CsRbH2Br2Cl2 (space group C2)
functional: r2SCAN50
energy of mixing from CsRbH2Cl4 and CsRbH2Br4 in the I422 structure: -18.68 meV/atom